r2SCAN+rVV10 predicts that zinc and tungsten co-doped ZrO₂, monoclinic P21/c polymorph, 6.25% and 6.25% of cation sites respectively (zero pressure, one Zr₂₈Zn₂W₂O₆₄ SQS) has a monoclinic angle of 99.0 degrees and a volume per cation site of 34.64 Å³. r2SCAN+rVV10 gives Sr-doped monoclinic Hf₀.₅Zr₀.₅O₂ (P21/c) with 3.12% of cation sites doped, charge-compensating O vacancies on 1.56% of O sites and uncompensated O vacancies on a further 1.56% (zero pressure, one Zr₁₆Hf₁₅SrO₆₂ SQS) a monoclinic angle of 98.9 degrees and a volume per cation site of 34.75 Å³. r2SCAN+rVV10 predicts that zinc and molybdenum co-doped ZrO₂, monoclinic P21/c polymorph, 6.25% and 6.25% of cation sites respectively (zero pressure, one Zr₂₈Zn₂Mo₂O₆₄ SQS) has a monoclinic angle of 98.9 degrees and a volume per cation site of 34.63 Å³.